Computed values

gas-phase dissociative ionization e⁻ + Pt(OH)(acac) → Pt(acac)⁺ + OH + 2 e⁻, acac: acetylacetonato by B2GP-PLYP-D3(BJ)//ωB97X-D3(BJ) (remark: not checked against measurements) → 0 K thermochemical limit for the reaction 10.59 eV
gas-phase dissociative electron attachment e⁻ + Co(acac)(C4H6) → Co(C4H6) + acac⁻, acac: acetylacetonato, ligand: butadiene by PBE0-D3(BJ)//ωB97X-D3(BJ) (remark: not checked against measurements; a ground state's spin is unsure) → 0 K thermochemical limit for the reaction 1.59 eV